Computed values

According to HSE06, Sb$_{N}$ in wurtzite aluminum nitride (charge -1, spin 1/2, about Cs symmetry, nucleus: Al with 4 N at 1.86 to 1.93 Å and 1 Al at 2.63 Å, 2.63 Å from the atom with the most spin, mean of 2 alike) has a quadrupole coupling eQVzz/h of ²⁷Al of 3.10 MHz, a field-gradient asymmetry η of 0.62, a net spin on the atom (in its Voronoi cell) of 0.106 electrons, a net s spin on the atom (in its PAW sphere) of 0.001 electrons, a net p spin on the atom (in its PAW sphere) of 0.015 electrons and a net d spin on the atom (in its PAW sphere) of 0.015 electrons.